Pb₄SSe₃ [R-3m] by DFT-PBEsol -> formation energy per atom -0.54 eV/atom
CsClF₆ [R-3m] by SCAN+rVV10 -> formation energy per atom -1.38 eV/atom
B₅As₂Sb₃ [Imm2] by GAM -> formation energy per atom 0.37 eV/atom
SrHf2Pt2 [I4/mmm] by MS2 (remark: doubtful: it includes the strain energy of another functional's geometry) -> formation energy per atom -0.75 eV/atom